We ran r²SCAN on the (110) surface of Pt₂CuAl (No. 225) and found that its surface energy is 1.51 J/m².

We ran PBE on the (211) surface of Th₃Sn (No. 223) and found that its surface energy is 0.87 J/m².

We ran r²SCAN+rVV10 on the (0001) surface of Li2ZrN2 (P-3m1) and found that its surface energy is 0.70 J/m².

We ran r²SCAN on the (101̄1) surface of AcAlSi (No. 187) and found that its surface energy is 0.92 J/m².

When the (010) surface of ZnSbO₂Cl (No. 63) is calculated with r²SCAN+D4, the surface energy is 0.08 J/m².

We ran r²SCAN on the (331) surface of Zr₂TcOs (No. 225) and found that its surface energy is 2.73 J/m².

We ran PBE on the (001) surface of PaAs2 (P4/nmm) and found that its surface energy is 0.65 J/m².

When the (001) surface of Pb3O2I2 (C2/m) is calculated with r²SCAN+rVV10, the surface energy is 0.17 J/m².

We ran r²SCAN on the (311) surface of ScHfOs₂ (No. 225) (alternative termination) and found that its surface energy is 2.70 J/m².

We ran r²SCAN on the (101̄2) surface of La₃CuBeS₆ (No. 173) and found that its surface energy is 0.52 J/m².

We ran r²SCAN+rVV10 on the (001) surface of CrB-type YbSi (No. 63) and found that its surface energy is 1.24 J/m².

We ran r²SCAN+rVV10 on the (001) surface of CsIr₂Si₂ (No. 139) (alternative termination) and found that its surface energy is 0.69 J/m².

When the (101̄7) surface of alpha-sodium cobalt oxide (spin-paired calculation) is calculated with r²SCAN+rVV10, the surface energy is 1.53 J/m².

When the (001) surface of CaRh₂Ge₂ (No. 139) is calculated with r²SCAN, the surface energy is 1.05 J/m².

When the (101̄4) surface of ZnGa₇Te₈ (No. 160) is calculated with r²SCAN, the surface energy is 0.23 J/m².

We ran r²SCAN+rVV10 on the (110) surface of Pd₂B (No. 58) and found that its surface energy is 1.78 J/m².